Within r2SCAN, ScFeGe (space group P-62m) is found to have a V/N of 16.4 Å3/atom.

Within r2SCAN, NiAs-type BiRh (space group P63/mmc) is found to have a magnetic moment of 0.00 Bohr magnetons per atom.

Within r2SCAN+rVV10, InPtRhSb (space group Pmma) is found to have a calculated band gap of 0.00 eV.

Within r2SCAN+rVV10, SnGaAg3O5 (space group P-1) (spin-unpolarized) is found to have a ΔH_f of -1.19 eV per atom.

Within HSE06, Mn7F12 (space group R-3) is found to have a ΔH_f of -2.60 eV per atom.

Within r2SCAN, MoScN2 (space group P63mc) is found to have a ΔH_f of -1.31 eV per atom.

CrScF5 (space group P21/m) was studied in r2SCAN+U, where its ΔH_f equals -3.58 eV per atom.

a Cr4FeLiS8(2 1 0) slab (space group F-43m) was studied in r2SCAN, where its specific surface energy equals 0.81 J/m².

Within r2SCAN, Ta2Mg2O5 (space group R-3) (spin-unpolarized) is found to have a density of 8.11 g/cm³, a cohesive energy of 6.50 eV per atom and a N(E_F) of 0.026 per eV per atom.

Within HSE06, orthorhombic VLaO3 is found to have an average altermagnetic spin splitting (HSE06) of 0.011 eV.

Zr2CN4 (space group P21/c) was studied in r2SCAN, where its ΔH_f equals -1.19 eV per atom.

Li3CuTe2 (space group P-4m2) was studied in HSE06, where its calculated band gap equals 2.60 eV.